Simulation summary

Pb2TiSnO6 in P4/mmm by AM05 (remark: without LO-TO splitting) → top optical phonon 740 cm-1
D022 TaAl3, -2% uniaxial strain parallel to [110] by EAM (force field) (remark: without LO-TO splitting) → top optical phonon 302 cm-1